Task: estimate the GGA-PBE result for Ni2Au (space group #139) (spins ferromagnetic).
Answer: E_form 0.1 eV/atom